- SiGe (space group F-43m), recoiling Ge atom, bonded to 4 Si, 144-atom cell at 0 K, kicked along [0.75 0.4 1], 54° from pointing at a bonded neighbour, on a line that passes 1.3 Å from the Ge atom 3.7 Å ahead, one trajectory after a recoil of 24.8 eV: r2SCAN molecular dynamics primary knock-on atom (PKA) kinetic energy E_k at a simulation time of 59.01 fs 8.34 eV, primary knock-on atom (PKA) kinetic energy E_k at a simulation time of 88.58 fs 6.65 eV, primary knock-on atom (PKA) kinetic energy E_k at a simulation time of 132.72 fs 0.33 eV, primary knock-on atom (PKA) kinetic energy E_k at a simulation time of 199.98 fs 0.14 eV, primary knock-on atom (PKA) kinetic energy E_k at a simulation time of 295.57 fs 0.40 eV, primary knock-on atom (PKA) kinetic energy E_k at a simulation time of 444.6 fs 0.62 eV
- silicon(IV) oxide, silicon recoil atom, α-quartz structure, bonded to 4 O, 180-atom cell at 0 K, kicked about 3° off the line of one of its bonds, away from that neighbour, 66° from pointing at a bonded neighbour, 68° from the c axis, on a line that passes 1.4 Å from the Si atom 4.7 Å ahead, one trajectory after a recoil of 39.1 eV: r2SCAN molecular dynamics primary knock-on atom (PKA) kinetic energy E_k at a simulation time of 37.21 fs 3.45 eV, primary knock-on atom (PKA) kinetic energy E_k at a simulation time of 55.77 fs 2.30 eV, primary knock-on atom (PKA) kinetic energy E_k at a simulation time of 81.69 fs 0.45 eV, primary knock-on atom (PKA) kinetic energy E_k at a simulation time of 123.84 fs 0.18 eV, primary knock-on atom (PKA) kinetic energy E_k at a simulation time of 186.12 fs 0.33 eV, primary knock-on atom (PKA) kinetic energy E_k at a simulation time of 276.51 fs 0.14 eV
- carbon (space group Fd-3m), carbon recoil atom, bonded to 4 C, 184-atom cell at 0 K, kicked along [-1 -0.32 -0.49], 54° from pointing at a bonded neighbour, on a line that passes 0.4 Å from the C atom 2.9 Å ahead, one trajectory after a recoil of 42.8 eV: r2SCAN molecular dynamics primary knock-on atom (PKA) kinetic energy E_k at a simulation time of 2.15 fs 37.42 eV, primary knock-on atom (PKA) kinetic energy E_k at a simulation time of 3.47 fs 32.23 eV, primary knock-on atom (PKA) kinetic energy E_k at a simulation time of 4.88 fs 27.79 eV, primary knock-on atom (PKA) kinetic energy E_k at a simulation time of 7.48 fs 20.17 eV, primary knock-on atom (PKA) kinetic energy E_k at a simulation time of 11.21 fs 4.42 eV, primary knock-on atom (PKA) kinetic energy E_k at a simulation time of 15.86 fs 1.55 eV
- elemental silicon (space group Fd-3m), silicon recoil atom, bonded to 4 Si, 144-atom cell at 0 K, kicked along [0.03 -1 0.37], 43° from pointing at a bonded neighbour, on a line that passes 1.2 Å from the Si atom 4.3 Å ahead, one trajectory after a recoil of 15.7 eV: r2SCAN molecular dynamics primary knock-on atom (PKA) kinetic energy E_k at a simulation time of 36.55 fs 2.23 eV, primary knock-on atom (PKA) kinetic energy E_k at a simulation time of 55.32 fs 0.11 eV, primary knock-on atom (PKA) kinetic energy E_k at a simulation time of 83.66 fs 0.04 eV
- trisilicon tetranitride, nitrogen recoil atom, β-Si3N4 structure, off the threefold axes, bonded to 3 Si, 182-atom cell at 0 K, kicked along [-0.03 -0.1 0.13 1], 60° from pointing at a bonded neighbour, on a line that passes 0.3 Å from the Si atom 3.4 Å ahead, one trajectory after a recoil of 56.3 eV: r2SCAN molecular dynamics primary knock-on atom (PKA) kinetic energy E_k at a simulation time of 293.67 fs 0.15 eV
- gallium monoarsenide (space group F-43m), arsenic recoil atom, bonded to 4 Ga, 144-atom cell at 0 K, kicked along [1 0.08 0.09], 55° from pointing at a bonded neighbour, on a line that passes 1.5 Å from the Ga atom 4.5 Å ahead, one trajectory after a recoil of 14.3 eV: r2SCAN molecular dynamics primary knock-on atom (PKA) kinetic energy E_k at a simulation time of 60.51 fs 3.57 eV, primary knock-on atom (PKA) kinetic energy E_k at a simulation time of 91.61 fs 0.60 eV, primary knock-on atom (PKA) kinetic energy E_k at a simulation time of 136.28 fs 0.19 eV, primary knock-on atom (PKA) kinetic energy E_k at a simulation time of 203.78 fs 0.04 eV, primary knock-on atom (PKA) kinetic energy E_k at a simulation time of 301.28 fs 0.08 eV, primary knock-on atom (PKA) kinetic energy E_k at a simulation time of 451.28 fs 0.08 eV
- magnesium monoxide (space group Fm-3m), oxygen recoil atom, bonded to 6 Mg, 184-atom cell at 0 K, kicked about 3° off [211], 33° from pointing at a bonded neighbour, on a line that passes 1.1 Å from the Mg atom 1.8 Å ahead, one trajectory after a recoil of 74 eV: r2SCAN molecular dynamics (remark: the pseudopotentials are a few % off in the closest collision) primary knock-on atom (PKA) kinetic energy E_k at a simulation time of 2.64 fs 68.89 eV, primary knock-on atom (PKA) kinetic energy E_k at a simulation time of 3.79 fs 61.97 eV, primary knock-on atom (PKA) kinetic energy E_k at a simulation time of 5.81 fs 51.33 eV, primary knock-on atom (PKA) kinetic energy E_k at a simulation time of 8.47 fs 51.54 eV, primary knock-on atom (PKA) kinetic energy E_k at a simulation time of 12.22 fs 18.85 eV, primary knock-on atom (PKA) kinetic energy E_k at a simulation time of 18.35 fs 19.06 eV
- carborundum (space group P63mc), silicon recoil atom, 4H polytype, on one of the polytype's inequivalent sites, bonded to 4 C, 192-atom cell at 0 K, kicked along [0.83 -1 0.17 -0.06], 51° from pointing at a bonded neighbour, on a line that passes 0.6 Å from the C atom 3.6 Å ahead, one trajectory after a recoil of 51.4 eV: r2SCAN molecular dynamics primary knock-on atom (PKA) kinetic energy E_k at a simulation time of 3.6 fs 46.87 eV, primary knock-on atom (PKA) kinetic energy E_k at a simulation time of 4.82 fs 44.46 eV, primary knock-on atom (PKA) kinetic energy E_k at a simulation time of 7.34 fs 39.89 eV, primary knock-on atom (PKA) kinetic energy E_k at a simulation time of 11.4 fs 28.51 eV, primary knock-on atom (PKA) kinetic energy E_k at a simulation time of 16.18 fs 8.89 eV, primary knock-on atom (PKA) kinetic energy E_k at a simulation time of 24.53 fs 1.32 eV
- tungsten(IV) sulfide, sulfur recoil atom, 2H polytype, bonded to 3 W, 150-atom cell at 0 K, at r2SCAN+rVV10's lattice, kicked about 3° off the line of one of its bonds, away from that neighbour, 98° from pointing at a bonded neighbour, 133° from the c axis, on a line that passes 0.3 Å from the S atom 4.8 Å ahead, one trajectory after a recoil of 9.95 eV: r2SCAN molecular dynamics primary knock-on atom (PKA) kinetic energy E_k at a simulation time of 442.77 fs 0.17 eV, primary knock-on atom (PKA) kinetic energy E_k at a simulation time of 665.71 fs 0.04 eV
- aluminium nitride (space group P63mc), nitrogen recoil atom, wurtzite structure, bonded to 4 Al, 192-atom cell at 0 K, kicked about 3° off [0001], 69° from pointing at a bonded neighbour, on a line that passes 0.2 Å from the Al atom 3.1 Å ahead, one trajectory after a recoil of 74 eV: r2SCAN molecular dynamics primary knock-on atom (PKA) kinetic energy E_k at a simulation time of 2.47 fs 70.67 eV, primary knock-on atom (PKA) kinetic energy E_k at a simulation time of 3.54 fs 67.93 eV, primary knock-on atom (PKA) kinetic energy E_k at a simulation time of 5.37 fs 58.21 eV, primary knock-on atom (PKA) kinetic energy E_k at a simulation time of 7.75 fs 12.54 eV, primary knock-on atom (PKA) kinetic energy E_k at a simulation time of 11.95 fs 13.32 eV, primary knock-on atom (PKA) kinetic energy E_k at a simulation time of 17.16 fs 11.39 eV
- germanium (space group Fd-3m), germanium recoil atom, bonded to 4 Ge, 144-atom cell at 0 K, kicked about 3° off [-1-1-1], 69° from pointing at a bonded neighbour, on a line that passes 2.1 Å from the Ge atom 4.2 Å ahead, one trajectory after a recoil of 9.95 eV: r2SCAN molecular dynamics primary knock-on atom (PKA) kinetic energy E_k at a simulation time of 59.17 fs 3.48 eV, primary knock-on atom (PKA) kinetic energy E_k at a simulation time of 91.11 fs 1.20 eV, primary knock-on atom (PKA) kinetic energy E_k at a simulation time of 134.47 fs 0.27 eV, primary knock-on atom (PKA) kinetic energy E_k at a simulation time of 201.97 fs 0.55 eV, primary knock-on atom (PKA) kinetic energy E_k at a simulation time of 299.47 fs 0.02 eV, primary knock-on atom (PKA) kinetic energy E_k at a simulation time of 449.47 fs 0.07 eV
- aluminum(III) oxide, aluminum recoil atom, corundum structure, bonded to 6 O, 190-atom cell at 0 K, kicked about 3° off [0001], 46° from pointing at a bonded neighbour, on a line that passes 0.1 Å from the Al atom 2.6 Å ahead, one trajectory after a recoil of 27.1 eV: r2SCAN molecular dynamics primary knock-on atom (PKA) kinetic energy E_k at a simulation time of 36.84 fs 0.53 eV, primary knock-on atom (PKA) kinetic energy E_k at a simulation time of 55.76 fs 2.37 eV, primary knock-on atom (PKA) kinetic energy E_k at a simulation time of 81.05 fs 0.04 eV, primary knock-on atom (PKA) kinetic energy E_k at a simulation time of 120.96 fs 0.30 eV, primary knock-on atom (PKA) kinetic energy E_k at a simulation time of 180.96 fs 0.21 eV, primary knock-on atom (PKA) kinetic energy E_k at a simulation time of 270.96 fs 0.09 eV
- moly disulfide, molybdenum recoil atom, 2H polytype, bonded to 6 S, 150-atom cell at 0 K, at r2SCAN+rVV10's lattice, kicked about 3° off the line of one of its bonds, towards that neighbour, 3° from pointing at a bonded neighbour, 130° from the c axis, on a line that passes 0.1 Å from the S atom 2.4 Å ahead, one trajectory after a recoil of 17.2 eV: r2SCAN molecular dynamics primary knock-on atom (PKA) kinetic energy E_k at a simulation time of 67.49 fs 0.83 eV, primary knock-on atom (PKA) kinetic energy E_k at a simulation time of 103.96 fs 1.00 eV, primary knock-on atom (PKA) kinetic energy E_k at a simulation time of 151.62 fs 0.11 eV, primary knock-on atom (PKA) kinetic energy E_k at a simulation time of 231.18 fs 0.30 eV, primary knock-on atom (PKA) kinetic energy E_k at a simulation time of 342.65 fs 0.09 eV
- hafnium(IV) oxide, oxygen recoil atom, monoclinic baddeleyite structure, axes a < b < c, β = 99°, bonded to 3 Hf, 192-atom cell at 0 K, kicked along [-1 -0.35 0.36], 68° from pointing at a bonded neighbour, on a line that passes 0.8 Å from the Hf atom 3.5 Å ahead, one trajectory after a recoil of 35.7 eV: r2SCAN molecular dynamics primary knock-on atom (PKA) kinetic energy E_k at a simulation time of 312.26 fs 0.05 eV, primary knock-on atom (PKA) kinetic energy E_k at a simulation time of 469.75 fs 0.03 eV
- disilicon dinitride oxide, oxygen recoil atom, sinoite structure, axes c < b < a, bonded to 2 Si, 200-atom cell at 0 K, kicked along [-0.25 0.08 -1], 75° from pointing at a bonded neighbour, on a line that passes 0.5 Å from the Si atom 4.8 Å ahead, one trajectory after a recoil of 10.9 eV: r2SCAN molecular dynamics primary knock-on atom (PKA) kinetic energy E_k at a simulation time of 2.94 fs 10.23 eV, primary knock-on atom (PKA) kinetic energy E_k at a simulation time of 3.92 fs 9.82 eV, primary knock-on atom (PKA) kinetic energy E_k at a simulation time of 5.91 fs 8.87 eV, primary knock-on atom (PKA) kinetic energy E_k at a simulation time of 9.01 fs 7.21 eV, primary knock-on atom (PKA) kinetic energy E_k at a simulation time of 12.38 fs 5.36 eV, primary knock-on atom (PKA) kinetic energy E_k at a simulation time of 19.06 fs 2.56 eV